DFT results

formula & space group & theory & remark & mixing energy relative to Ru$_{4}$Ga and Ru$_{4}$Al in the I4/m structure [meV per atom] \\
\hline
GaAl$_{2}$Ru$_{12}$ & I4/m, #87 & DFT-LDA & doubtful: it includes the strain energy of another functional's geometry & -1.231 \\